DFT results

| Crystal | Space group | System | Theory | Result |
|---|---|---|---|---|
| Sr<sub>5</sub>Ca<sub>2</sub>Zn<sub>2</sub> | Cmce | - | r²SCAN | mean Bader basin volume (Sr) 31.7 Å³; mean Bader basin volume (Ca) 67.6 Å³; mean Bader basin volume (Zn) 43.3 Å³ |
| C<sub>8</sub>H<sub>6</sub>N<sub>6</sub>O<sub>5</sub> | P-1 | - | r2SCAN+rVV10 shifted to the HSE06 gap | refractive index at long wavelengths 1.81; electronic permittivity 3.27; refractive index at 589 nm 1.87; birefringence at long wavelengths 0.414; birefringence at 589 nm 0.474; Abbe number 17 |
| Y2SnGe | P21/m | 119Sn Mössbauer spectrum | r²SCAN | isomer shift against CaSnO3 or SnO2 (Sn) 1.88 mm/s; quadrupole splitting (Sn) 1.42 mm/s; field gradient Vzz (Sn) -16.8 ×10²¹ V/m²; field gradient's asymmetry (Sn) 0.34 |
| Tl<sub>2</sub>PdBr<sub>3</sub>Cl | Amm2 | - | r²SCAN | r2SCAN gap without the coupling 0.74 eV |
| VCoAs | F-43m | - | r²SCAN | interband ε2 (0.5 eV) 40; interband ε2 (0.75 eV) 16; interband ε2 (1 eV) 9.7; interband ε2 (1.25 eV) 8.2; interband ε2 (1.5 eV) 7.8; interband ε2 (2 eV) 15 |
| Hf<sub>4</sub>Ni<sub>2</sub>SbAs | Pm | - | r²SCAN | volume 18.1 Å³ per atom |
| Ta2Cr3Si | R-3m | - | r²SCAN | colour CIELAB (L*) 81; colour CIELAB (a*) 0.00; colour CIELAB (b*) 2; colour CIELAB (C*) 2 |
| LaRh6SiAs3 | P-6m2 | - | r²SCAN | elastic constant (C11) 309 GPa; elastic constant (C12) 130 GPa; elastic constant (C13) 150 GPa; elastic constant (C33) 276 GPa; elastic constant (C44) 63.6 GPa |
| Nb<sub>2</sub>Co<sub>3</sub>Rh<sub>3</sub> | Pmmm | - | r²SCAN | mean interband ε2 from 800 to 2500 nm 28 |
| La<sub>4</sub>RhInGe<sub>4</sub> | C2/m | - | r²SCAN | shear modulus 35.1 GPa; Young's modulus 90.4 GPa; Poisson ratio 0.29; density 7.11 g/cm³; hydrostatic bulk modulus 68.2 GPa; universal anisotropy index 0.91 |
| Pu<sub>2</sub>Zn<sub>17</sub> | R-3m | - | r²SCAN | sizes of spin moments (with spin-orbit coupling, Pu) 4.78 μB |
| Sr<sub>2</sub>CuZn<sub>6</sub>Al | R-3m | - | r²SCAN | quadrupole coupling size (Cu) 12.6 MHz; highest NQR line (Cu) 6.32 MHz; field gradient Vzz (Zn) -5.24 ×10²¹ V/m²; field gradient's asymmetry (Zn) 0.24; quadrupole coupling size (Zn) 15.5 MHz; highest NQR line (Zn) 4.58 MHz |